DFT results

Mg2PbPBr3 (space group No. 123) | PBE+D3 | density of states N(E) averaged over approximately E_F ± 0.2 eV 0.127 states/eV per atom
IrCoSi4 (space group No. 166) | DFT (PBE) | atomic volume 14.2 Å³/atom
RbLiMnO3 (space group No. 63) | DFT (r2SCAN) | max. atomic spin moment m_s 2.700 μ_B
SrInSn (space group No. 62) | MACE-MPA-0 (machine-learned potential) | formation enthalpy -0.50 eV per atom